DFT results

* AgTe2Se [I4/mmm]: WC avg. Fermi velocity vF 7.619 10⁵ m/s
* dhcp aluminum: DFT (r2SCAN) (remark: doubtful) avg. Fermi velocity vF 13.51 10⁵ m/s
* Ag2InSn [P-6m2]: DFT (PBEsol) (remark: doubtful) avg. Fermi velocity vF 9.364 10⁵ m/s
* PbSnBi2 [P3m1]: PW91 (remark: doubtful) avg. Fermi velocity vF 5.678 10⁵ m/s